Simulation summary

At the DFT (LDA) level, Ti4SnBiN2 (P-6m2) shows a N(E) within ~0.2 eV of E_F of 0.621 states/eV per atom.

According to DFT-r2SCAN, the (110) face of intermetallic V4Mo5 (I4/mmm, tetragonal) (6.5 Å film) has a N(E) within ~0.2 eV of E_F of 1.096 states/eV per atom.

At the DFT-r2SCAN level, the (11-20) face of magnesium iridium rhodium germanide Mg4IrRhGe2 (P-6m2, hexagonal) (4.3 Å film) shows a N(E) within ~0.2 eV of E_F of 0.690 states/eV per atom.

According to DFT-HSE06, the (110) face of hafnium vanadium carbide Hf4VC5 (I4/mmm, tetragonal) (9.1 Å film) has a N(E) within ~0.2 eV of E_F of 0.171 states/eV per atom.

At the DFT-PBEsol level, the (101) face of intermetallic Zr2TiGa2 (P4/mbm, tetragonal) (6.6 Å film) shows a N(E) within ~0.2 eV of E_F of 1.110 states/eV per atom, a near-E_F spin polarization of -1.24 % and a largest local spin magnetic moment μ_spin of 0.200 Bohr magnetons.

At the r2SCAN+SOC level, the (10-11) face of molybdenum nitride Mo3N2 (R-3c, rhombohedral) (4.2 Å film) shows a N(E) within ~0.2 eV of E_F of 0.544 states/eV per atom.

At the vdW-DF2 level, intermetallic IrCu8 (I4/mmm, tetragonal) shows a N(E) within ~0.2 eV of E_F of 0.446 states/eV per atom.

At the DFT-HSE06 level, the (10-10) surface of Mg3Pd2Ag3 (P-62m) (6.3 Å film) (remark: doubtful) shows a N(E) within ~0.2 eV of E_F of 0.348 states/eV per atom.